DFT results

With PBEsol ΔSCF on r²SCAN+rVV10 geometries, we obtain for a surface O atom (bonded to Ga and In, and to Sn of the adsorbate; 1.2 Å below the adsorbate-free surface's top heavy atom) beside the adsorbed product of the step O-SnMe3* + H2O → O-SnMe2(OH)* + CH4 (earlier: SnMe4 binds at O-H and loses Me as CH4) on amorphous InGaZnO4 with 6.9 OH per nm² (coverage 0.86 per nm²) (remark: its lab check passed, but had no case like this; one small patch, and a learned potential made the glass; the surface is metastable, as it has a lower form; the product may have lower forms) an O 1s core-level binding energy (CLBE, from the surface's pre-adsorption vacuum level, aligned to one measured peak) of 535.89 eV and an O 1s binding energy shift relative to the substrate peak of 1.24 eV.
With r²SCAN+rVV10, we obtain for the band of the antisymmetric deformation of CH3 bonded to Si (mixed with the antisymmetric deformation of CH3 bonded to N; umbrella of CH3 bonded to N; 7 modes per cell) at the reacting site after the step SiMe3(NMe2) → SiMe3* + NMe2* on bare Cu(111) (0.9 nm² cell) (remark: the product may have lower forms) a weight of the assigned motion in the band of 75 %.
With r²SCAN+rVV10, we obtain for the band of the skeletal bend at CH bonded to two C and Ru (mixed with the antisymmetric Ru-C stretch of CH bonded to two C and Ru; 2 modes per cell) at the reacting site after the step Si-H* + RuCp2 → Si-Ru(C5H5)* + CpH on dimerized Si(100) slab (2×1 reconstruction, one terminal H per dimer atom) (supercell cross-section 1.2 nm²) (remark: not checked against measurements; the product may have lower forms) an IR band intensity per simulation cell (electric field along the surface normal) of 0.9 km/mol.
Calculations on the band of the B-O stretch of O bonded to B and Si (mixed with the B-O stretch of O bonded to B and Hf; one mode per cell) at the reacting site after the step B-O-H* + HfCl4 → B-O-HfCl3* + HCl (earlier: BCl3 binds at O-H and loses Cl as HCl, then H2O replaces the grafted group's Cl with OH, releasing HCl (twice)) on α-cristobalite SiO2(101) slab bearing 4.9 single silanols (≡Si-OH) per square nanometer of surface (supercell cross-section 1.6 nm²) with rev-vdW-DF2 (remark: not checked against measurements; the product may have lower forms) yield an IR band intensity per simulation cell (electric field along the surface normal) of 350 km/mol.